Simulation summary

amorphous-phase InGaZnO4, In atom (bonded to 5 O; 3.41 Å from the defect) at an O vacancy (charge 0; the missing O was bonded to 1 Ga and 3 Zn; nearest metals Zn at 1.7 Å, Zn at 1.8 Å, Ga at 1.8 Å, Zn at 2.6 Å and In at 3.4 Å) by r2SCAN meta-GGA (remark: not checked against measurements; a learned potential made the glass; with the core hole its sign may differ) -> initial-state indium 1s core-electron binding energy minus its mean value in the film without defects -0.15 eV, defect-induced initial-state shift in the In 1s binding energy of the same atom -0.01 eV